Simulation summary

We ran r²SCAN+rVV10, for the best-conducting or the mean polarisation on NiPdSi2 (Pmc21) (remark: above a zero of ε1 at 1.45 eV that is too damped to count) and found that its lowest plasmon energy (best-conducting or mean polarization) is 20.02 eV.
When C15b MgCu4Sn is calculated with r²SCAN, for the best-conducting or the mean polarisation (remark: above a zero of ε1 at 0.58 eV that is too damped to count), the lowest plasmon energy (best-conducting or mean polarization) is 13.33 eV.
When Sc4Ni3Al16 (P4/mmm, #123) is calculated with r²SCAN, for the best-conducting or the mean polarisation (remark: above a zero of ε1 at 0.55 eV that is too damped to count), the lowest plasmon energy (best-conducting or mean polarization) is 15.88 eV.
When ordered PuGa1.5Al0.5 (P6_3/mmc, #194) is calculated with r²SCAN, for the best-conducting or the mean polarisation (remark: above a zero of ε1 at 0.91 eV that is too damped to count), the lowest plasmon energy (best-conducting or mean polarization) is 14.32 eV.
When InNb3N4 (Pm-3m, #221) (wavelength: 633, thickness: 10) is calculated with PBEsol, for the best-conducting or the mean polarisation (remark: above a zero of ε1 at 2.87 eV that is too damped to count), the lowest plasmon energy (best-conducting or mean polarization) is 13.80 eV.
We ran r²SCAN, for the best-conducting or the mean polarisation on CdSbP (P3m1, #156) and found that its lowest plasmon energy (best-conducting or mean polarization) is 13.85 eV.
We ran r²SCAN, for the best-conducting or the mean polarisation on Ca3Pd4Ge4 (Immm, #71) (remark: above a zero of ε1 at 1.81 eV that is too damped to count) and found that its lowest plasmon energy (best-conducting or mean polarization) is 13.73 eV.
We ran r²SCAN, for the best-conducting or the mean polarisation on Y4Bi3Te (R-3m, #166) (remark: above a zero of ε1 at 0.85 eV that is too damped to count) and found that its lowest plasmon energy (best-conducting or mean polarization) is 15.21 eV.
When Fe7Ni3 (P4/mmm, #123) is calculated with r²SCAN, for the best-conducting or the mean polarisation (remark: above a zero of ε1 at 1.35 eV that is too damped to count), the lowest plasmon energy (best-conducting or mean polarization) is 8.62 eV.
When Ta3WTe2S6 (Imm2, #44) is calculated with r²SCAN, for the best-conducting or the mean polarisation (remark: above a zero of ε1 at 0.95 eV that is too damped to count), the lowest plasmon energy (best-conducting or mean polarization) is 21.15 eV.
When Sr3Zn2Bi4 (C2/m, #12) is calculated with r²SCAN, for the best-conducting or the mean polarisation (remark: above a zero of ε1 at 0.72 eV that is too damped to count), the lowest plasmon energy (best-conducting or mean polarization) is 11.44 eV.
We ran r²SCAN+rVV10, for the best-conducting or the mean polarisation on CaPdIn (Pnma, #62) (remark: above a zero of ε1 at 6.33 eV that is too damped to count) and found that its lowest plasmon energy (best-conducting or mean polarization) is 10.91 eV.
We ran PBEsol, for the best-conducting or the mean polarisation on CaAuP (P6_3/mmc, #194) (wavelength: 633, thickness: 10) (remark: above a zero of ε1 at 0.28 eV that is too damped to count) and found that its lowest plasmon energy (best-conducting or mean polarization) is 14.01 eV.
We ran r²SCAN+rVV10, for the best-conducting or the mean polarisation on Y5Se5S2 (C2/m, #12) (remark: above a zero of ε1 at 1.04 eV that is too damped to count) and found that its lowest plasmon energy (best-conducting or mean polarization) is 17.72 eV.
We ran r²SCAN, for the best-conducting or the mean polarisation on Mn2Fe3Pb (I4_1/amd, #141) (remark: above a zero of ε1 at 3.36 eV that is too damped to count) and found that its lowest plasmon energy (best-conducting or mean polarization) is 14.79 eV.
We ran r²SCAN, for the best-conducting or the mean polarisation on TmMgGa (P-62m, #189) (remark: above a zero of ε1 at 0.27 eV that is too damped to count) and found that its lowest plasmon energy (best-conducting or mean polarization) is 13.49 eV.
When GeSb3Se6 (R3) is calculated with r²SCAN, for the best-conducting or the mean polarisation (remark: above a zero of ε1 at 0.40 eV that is too damped to count), the lowest plasmon energy (best-conducting or mean polarization) is 17.51 eV.
When DyNiAl (P-62m, #189) is calculated with r²SCAN, for the best-conducting or the mean polarisation (remark: above a zero of ε1 at 1.42 eV that is too damped to count), the lowest plasmon energy (best-conducting or mean polarization) is 15.01 eV.
We ran PBEsol, for the best-conducting or the mean polarisation on Y2BiO2 (I4/mmm) (wavelength: 633, thickness: 10) and found that its lowest plasmon energy (best-conducting or mean polarization) is 2.10 eV.
When NaBaNb2O6 (P4/mmm) (wavelength: 633, thickness: 10) is calculated with r²SCAN, for the best-conducting or the mean polarisation, the lowest plasmon energy (best-conducting or mean polarization) is 1.79 eV.
When BaLaBi (I4/mmm, #139) is calculated with r²SCAN, for the best-conducting or the mean polarisation (remark: above a zero of ε1 at 1.31 eV that is too damped to count), the lowest plasmon energy (best-conducting or mean polarization) is 9.99 eV.
When Li2Cu2Si (R-3m, #166) is calculated with r²SCAN, for the best-conducting or the mean polarisation (remark: above a zero of ε1 at 2.37 eV that is too damped to count), the lowest plasmon energy (best-conducting or mean polarization) is 15.42 eV.
We ran r²SCAN, for the best-conducting or the mean polarisation on ZrMoSi (Pnma) (remark: above a zero of ε1 at 1.19 eV that is too damped to count) and found that its lowest plasmon energy (best-conducting or mean polarization) is 19.77 eV.
We ran r²SCAN, for the best-conducting or the mean polarisation on MnGaGe (P4/nmm, #129) (remark: above a zero of ε1 at 0.97 eV that is too damped to count) and found that its lowest plasmon energy (best-conducting or mean polarization) is 15.83 eV.